First-principles data

We ran r²SCAN on a (010)-oriented Rh₂Mo surface [Pnma] and found that its vacuum work function is 4.86 eV.
When TiY₈N₆ [R3̄] is calculated with r²SCAN+rVV10, the heat of formation is -1.51 eV atom⁻¹.
When TaScN₂ [P6₃/mmc] (temperature: 1600) is calculated with PET-MAD, the spread in axial thermal expansivity (largest minus smallest) from 300 to 1600 K, by molecular dynamics with a foundation-model potential is 1.1 ×10⁻⁶ K⁻¹.
When SnHgAg₂TeSe₃ [Cm] is calculated with r²SCAN, the density is 6.33 g/cm³, the E_compound − E_competing phases is 12 meV/atom, the cohesive energy Ec is 2.67 eV atom⁻¹ and the density of states at the Fermi level is 0.01 per eV per atom.